First-principles data

Task: estimate the PBE result for orthorhombic ordered Hf0.5Ti0.5Si in Pmc2_1 (+1.5% biaxial strain in the (001) plane).
Answer: a-axis length 3.775 Å, cell length b 5.219 Å, lattice parameter c 6.664 Å, density 7.146 g/cm^3, mean nearest-neighbor separation 2.560 Å and minimum first-shell coordination distance d_min of Ti 2.659 Å

Task: estimate the PBEsol result for cubic MnO2 (manganese oxide) in Fd-3m (spins ferromagnetic).
Answer: a-axis length 8.020 Å, density 4.477 g/cm^3 and mean nearest-neighbor separation 1.900 Å
When MnO2 (pyrolusite (beta, rutile type), P42/mnm) is measured, the density is 5 g/cm³ (approximate value). When MnO2 (λ (spinel), Fd-3m) is measured, a = 8.04 Å.

Q: What does PBEsol give for rhombohedral ordered Sc0.75In0.25N in R-3m (+0.8% uniaxial strain along [0001])?
A: The a-axis length is 3.202 Å, the lattice parameter c is 31.34 Å, the density is 5.472 g/cm^3, the mean nearest-neighbor separation is 2.250 Å, the minimum first-shell coordination distance d_min of Sc is 2.230 Å and the maximum first-shell bond length around scandium is 2.260 Å.

Q: What does PBE give for monoclinic ordered Ge1.5Si1.5N4 in Cc (+1% biaxial strain in the (100) plane)?
A: The a-axis length is 8.027 Å, the cell length b is 14.07 Å, the lattice parameter c is 5.883 Å, the density is 4.140 g/cm^3, the mean nearest-neighbor separation is 1.772 Å and the minimum first-shell coordination distance d_min of N is 1.735 Å.

Task: estimate the PBE result for monoclinic ordered Ga0.5Al1.5O3 in Cm.
Answer: a-axis length 12.06 Å, cell length b 2.969 Å, lattice parameter c 5.735 Å, density 4.113 g/cm^3, mean nearest-neighbor separation 1.834 Å and angle β between the conventional lattice vectors a and c 104.1 °

Q: What does PBEsol give for hexagonal ordered InGa0.5Al0.5Se3 in P-6m2 (at 1.5 GPa)?
A: The a-axis length is 4.140 Å, the lattice parameter c is 16.01 Å, the density is 5.593 g/cm^3, the mean nearest-neighbor separation is 2.545 Å, the minimum first-shell coordination distance d_min of In is 2.772 Å and the maximum first-shell bond length around indium is 2.783 Å.

Task: estimate the PBEsol result for tetragonal Mo-Ru-Al compound Mo5RuAl2 in P-4m2 (+0.8% biaxial strain in the (110) plane).
Answer: a-axis length 4.895 Å, lattice parameter c 4.955 Å, density 8.877 g/cm^3, mean nearest-neighbor separation 2.518 Å, minimum first-shell coordination distance d_min of Al 2.721 Å and maximum first-shell bond length around aluminum 2.778 Å

Q: What does PBEsol give for trigonal In2GaAs3 (indium gallium arsenide) in P3m1 (+1.5% biaxial strain in the (0001) plane)?
A: The a-axis length is 4.268 Å, the lattice parameter c is 10.23 Å, the density is 5.391 g/cm^3, the mean nearest-neighbor separation is 2.557 Å, the minimum first-shell coordination distance d_min of In is 2.622 Å and the maximum first-shell bond length around indium is 2.640 Å.

Q: What does PBEsol give for YInAlN3 in Imm2?
A: The a-axis length is 3.187 Å, the cell length b is 4.668 Å, the lattice parameter c is 9.554 Å, the density is 6.374 g/cm^3 and the mean nearest-neighbor separation is 2.174 Å.

Q: What does PBE+U give for orthorhombic NaV3NbO9 (sodium vanadium niobium oxide) in Pmn2_1?
A: The a-axis length is 3.860 Å, the cell length b is 6.357 Å and the lattice parameter c is 14.99 Å.

Task: estimate the rev-vdW-DF2 result for trigonal ordered W0.5Mo0.5Se0.5Te1.5 in P3m1 (-2.25% biaxial strain in the (0001) plane).
Answer: a-axis length 3.399 Å, lattice parameter c 13.96 Å, density 8.813 g/cm^3, mean nearest-neighbor separation 2.662 Å, minimum first-shell coordination distance d_min of Te 2.716 Å and maximum first-shell bond length around tellurium 2.719 Å

Task: estimate the r2SCAN result for a sheet of PbO (lead oxide).
Answer: a-axis length 4.722 Å, cell length b 5.655 Å, mean nearest-neighbor separation 2.223 Å, geometric thickness (center to center of the outermost atoms) 2.717 Å, minimum first-shell coordination distance d_min of Pb 2.223 Å and maximum first-shell bond length around lead 2.473 Å